DFT results

| crystal | space group | system | functional | remark | result |
|---|---|---|---|---|---|
| hexagonal Rb3Bi | P63/mmc | - | PBE+D3(BJ) | - | electronic density of states near the Fermi level (within about 0.4 eV) 0.144 states/eV per atom |
| tetragonal HfNi2Si2 | I4/mmm | Ga on the Si site, site fraction 1/10 | DFT-PBEsol | - | electronic density of states near the Fermi level (within about 0.4 eV) 0.558 states/eV per atom |
| Ta3Ge5Si | C2 | - | DFT-PBE | - | electronic density of states near the Fermi level (within about 0.4 eV) 0.327 states/eV per atom |
| cubic Hf4C3N | Pm-3m | neutral Hf vacancy (next to 4 C and 2 N), 32-atom supercell | DFT-PBEsol | - | electronic density of states near the Fermi level (within about 0.4 eV) 0.184 states/eV per atom |
| tetragonal Pb4C3Ge | P-4m2 | B on the C site (site 1 of 2), B doping level: 8.33% | LAK | doubtful: the average over energy may be far from the value at the Fermi level itself, and can even change the other way | electronic density of states near the Fermi level (within about 0.4 eV) 0.154 states/eV per atom |
| orthorhombic ZrAg5Sn2 | Pmm2 | - | DFT (LDA) | - | electronic density of states near the Fermi level (within about 0.4 eV) 0.425 states/eV per atom |
| KLaAl8 | C2/m | neutral Al vacancy (site 3 of 4), 30-atom cell | DFT-PBEsol | - | electronic density of states near the Fermi level (within about 0.4 eV) 0.346 states/eV per atom |
| SnSi5GeC5 | Pm | - | DFT-PBEsol | - | electronic density of states near the Fermi level (within about 0.4 eV) 0.081 states/eV per atom; VRH shear modulus G 104.9 GPa; Hill-averaged Young's modulus 258.6 GPa; highest Γ-point phonon frequency of the simulation cell 792.2 cm-1; ΔE_mix vs. Pm SnSi5Ge6 and Pm SnSi5C6 232.5 meV per atom |
| rhombohedral TiHfCN | R3m | - | WC | - | electronic density of states near the Fermi level (within about 0.4 eV) 0.296 states/eV per atom |
| cubic BaMg2Tl | Fm-3m | - | DFT-PBE | - | electronic density of states near the Fermi level (within about 0.4 eV) 0.422 states/eV per atom |
| orthorhombic ZrNbB4 | Immm | - | DFT-PBEsol | - | electronic density of states near the Fermi level (within about 0.4 eV) 0.244 states/eV per atom; Drude plasma energy ħω_p averaged over directions 6.640 eV; direction-averaged resistivity scaling figure of merit (ρ_0λ) 9.626 10⁻¹⁶ Ω m²; ΔE_mix vs. P6/mmm ZrB2 and P6/mmm NbB2 -0.785 meV per atom |
| TiPtSe4 | P-3m1 | - | DFT-PBE | - | electronic density of states near the Fermi level (within about 0.4 eV) 0.300 states/eV per atom |